amorphous Si3N4 with 4.3 NH2 and 4.3 NH per nm², reaction aniline → NHPh* + H* (by N-H scission, opening one of the surface's Si-N bonds), 1.16 nm² cell | ωB97M-V//r²SCAN+rVV10 (remark: r2SCAN+rVV10 missed its lab check on barriers; its edge-sharing tetrahedra may be unusually reactive; one patch of a glass that a learned potential made; the slab has a lower form) | transition-state level, with the zero of energy at the separated reactants: 0.80 eV
D0a TiCu3, geometry optimized at the r²SCAN level, axis convention a < c < b | LAK + Boltzmann transport with a constant mean free path (remark: not checked against measurements) | orbital MR (B ⊥ I, Bλ = 100 T nm, three-axis average): 1.3 % | orbital MR (B ⊥ I, Bλ = 1000 T nm, three-axis average): 28 % | orbital Δρ/ρ (B ∥ I, three-axis average, Bℓ = 100 T nm): 0.73 % | orbital Δρ/ρ (B ∥ I, three-axis average, Bℓ = 1000 T nm): 12 %
Y3Pd2Si3 (space group Cmcm, orthorhombic), r²SCAN geometry, a < b < c setting | DFT (PBEsol) | specific Sharvin conductance, (001) plane: 0.142 ×10¹⁵ S/m² | specific Sharvin conductance, (100) plane: 0.274 ×10¹⁵ S/m² | specific Sharvin conductance, (010) plane: 0.272 ×10¹⁵ S/m² | specific Sharvin conductance, (110) plane: 0.272 ×10¹⁵ S/m² | specific Sharvin conductance, (101) plane: 0.266 ×10¹⁵ S/m² | specific Sharvin conductance, (011) plane: 0.235 ×10¹⁵ S/m²
V_O in a-In2O3 | HSE06 hybrid DFT (remark: a learned potential made the glass; probably too shallow; leaves out levels buried in the valence band; some of its traps are shallow in r2SCAN, and may ionise in a larger cell) | standard deviation over sites of the occupied Kohn-Sham defect level, charge 0: 0.32 eV